r²SCAN predicts that Se at the Mo position in molybdenum diphosphide in Cmc2_1 (1 in 12) has a density of electronic states g(E) within roughly 0.4 eV on either side of the Fermi level of 0.173 states/eV per atom. HSE06 predicts that Sr substituting for Ca in Ca2PdAl3 in P63/mmc (1 in 12) has a substitution energy of 0.49 eV. PBEsol gives the (10-10) surface of La3Rh2PtSn3 in P-62m (12.9 Å film) a density of electronic states g(E) within roughly 0.2 eV on either side of the Fermi level of 0.607 states/eV per atom. HSE06 gives the Al1 Ga2 Ru3(010) surface in Cmmm (6.3 Å film) a calculated band gap of 0.00 eV. PET-OMat-S (machine-learned potential) gives the (010) surface of RuSb in Pnma (7.6 Å film) a surface energy per unit area of 1.42 J/m2. PBEsol predicts that the Ni1 Ti1(100) surface in P2_1/m (8.4 Å film) has an average distance from each atom to its closest neighbor of 2.451 Å, a distance between the top and bottom atomic planes of the slab of 7.118 Å and a shortest nearest-neighbor distance of 2.431 Å. HSE06 gives Pd1 Zn8 Zr3 in Cm a density of electronic states g(E) within roughly 0.4 eV on either side of the Fermi level of 0.448 states/eV per atom. PBEsol predicts that the As1 Ba4 P1(101) surface in P4/mmm (17.6 Å film) has a density of electronic states g(E) within roughly 0.2 eV on either side of the Fermi level of 0.801 states/eV per atom. WC gives a neutral Hf-on-P antisite in HfPd2P2 in P-3m1 (30-atom cell) a density of electronic states g(E) within roughly 0.4 eV on either side of the Fermi level of 0.471 states/eV per atom. r²SCAN gives Cd at the Pt position in platinum monosulfide in P4_2/mmc (1 in 16) a cell length a of 3.515 Å, a c lattice constant of 6.150 Å, a ⟨d⟩ from the doped site to its 4 NNs of 2.558 Å and a relative change in mean atomic volume of 1.732 %. HSE06 predicts that the Pd8 Sb1 Zn2(110) surface in C2/m (7.7 Å film) has a density of electronic states g(E) within roughly 0.2 eV on either side of the Fermi level of 0.261 states/eV per atom. r²SCAN gives a neutral Te antisite on the Y site (next to 3 Se and 3 Te) in P1 Se3 Te4 Y8 in R-3m (32-atom cell) a density of electronic states g(E) within roughly 0.4 eV on either side of the Fermi level of 0.348 states/eV per atom. r²SCAN gives a (111)-oriented film of Sr1 Tl3 (about 8 Å thick, with Ba for the outermost Sr) (remark: doubtful: the k-mesh, or the interpolation on it, may be too coarse) a density of electronic states g(E) within roughly 0.2 eV on either side of the Fermi level of 0.614 states/eV per atom. PBEsol predicts that the AlB2-type yttrium diboride(10-11) surface (20.5 Å film) has a surface energy per unit area of 1.91 J/m2. r²SCAN gives the In2 Pd2 Rh1 Sn1 Y3(010) surface in Amm2 (13.2 Å film) a surface energy per unit area of 1.41 J/m2. PBEsol gives Ag substituting for Sn in Ni3Sn in P63/mmc (1 in 6) a substitution energy of 1.77 eV. r2SCAN+SOC gives the Se8 Si1 Ta4(001) surface in F-43m (5.2 Å film) an electron work function of 4.60 eV. HSEsol gives the Al1 As2 In2 N1(11-20) surface in P3m1 (7.9 Å film) a calculated minimum vertical band gap of 1.128 eV. r2SCAN+D3(BJ)-ATM gives the strontium orthosilicate(010) surface in Fddd (10.2 Å film) an IP of 4.99 eV. WC predicts that the Au1 Ga1 Zr1(010) surface in Pnma (8.0 Å film) has an electron work function of 4.25 eV. TM predicts that a neutral Mg vacancy in MgCd2HgS4 in P3m1 (32-atom cell, from the pure elements) (remark: doubtful: it includes the strain energy of another functional's geometry) has a formation energy E_f of 5.65 eV. MS1 gives a neutral Mo-site vacancy (next to 2 S and 4 Se) in Mo3 Re1 S6 Se2 in Pmm2 (24-atom cell) a density of electronic states g(E) within roughly 0.4 eV on either side of the Fermi level of 0.549 states/eV per atom. SCAN+rVV10 predicts that neutral interstitial Ga in Al1 Ca4 Ga2 in R-3m (28-atom cell) has a density of electronic states g(E) within roughly 0.4 eV on either side of the Fermi level of 0.573 states/eV per atom. PBEsol predicts that Cd3 Mg1 S1 Te3 in R3m has a me* of 0.10 m_0.